First-principles data

According to r²SCAN, Ca7Ge3N2 (Cmmm) has a bulk modulus B0 of 53 GPa.
At the r²SCAN level, Cu3MoSe4 (copper molybdenum selenide) (P-43m) shows a bulk modulus B0 of 35 GPa.
According to r2SCAN+U, CuNbO3 (copper niobium oxide) (C2/m) has a bulk modulus B0 of 54 GPa.
According to r²SCAN, monoclinic Cr5Te8 has a bulk modulus B0 of 43 GPa.
At the r²SCAN level, Ti4SiN2 (Cmcm) shows a bulk modulus B0 of 206 GPa.
According to r²SCAN, Li2Mg3Cl8 (R-3m) has a bulk modulus B0 of 29 GPa.
According to r2SCAN+rVV10, Zn3BeSe4 (zinc beryllium selenide) (I-42m) has a bulk modulus B0 of 71 GPa.
According to r²SCAN, the Cs-K-Au compound CsK2Au7 (Cmmm) has a bulk modulus B0 of 53 GPa.